crystal, space group, case, functional, calculated band gap Eg [eV], experimental value
TiHfPb₂S₆, "Pmm2, No. 25", 2 GPa, PBEsol, 0.5, -
ordered In₀.₅Ga₀.₅Se, "P-6m2, No. 187", keeping the InGaS₂ lattice, PBE+D3(BJ), 0.8, -
GeBiSbTe₄, "R3m, No. 160", under uniaxial strain of +1.2% in the [1-100] direction, rev-vdW-DF2, 0.2, "unstrained GeBiSbTe4 (trigonal, R-3m): band gap 0.2 eV"
HgPbSSe, "R3m, No. 160", -, SCAN, 0.6, -
B₃N₂Sb, "P-6m2, No. 187", -, vdW-DF, 0.0, -
Cs₂Ge₂Cl₃Br₃, "P-4m2, No. 115", keeping the Cs₂Sn₂Cl₃Br₃ lattice, PW91, 1.4, -
scandium aluminate (ScAlO₃), "R3c, No. 161", -1.5% biaxial strain parallel to (0001), TASK, 6.1, -
Zn₄Hg₂Se₅Te, "P3m1, No. 156", -, SCAN, 0.0, -
Bi₃TeSe₂, "P-3m1, No. 164", +3% biaxial strain parallel to (0001), LDA, 0.0, -
NbAgLi₂O₄, "P-6m2, No. 187", -, PBE, 0.0, -
GaIn₃Te₂S₂, "P3m1, No. 156", +0.75% biaxial strain parallel to (0001), r²SCAN+D3(BJ), 0.8, -
Ga₂AlP₃, "I-4m2, No. 119", -, WC, 1.5, -